| Compound | Symmetry | Theory | Remark | Average nearest-neighbor distance around W (CN = 2) [angstrom] |
|---|---|---|---|---|
| WO₂Cl₂ | Pmc2₁, #26 | rev-vdW-DF2 | doubtful | 1.792 |